DFT results

| compound | symmetry | functional | epitaxial strain on MgAl2O4(001) (best simple symmetry-preserving lattice match) [%] |
|---|---|---|---|
| MnNiZn | P4/mmm, #123 | r2SCAN | 5.5 |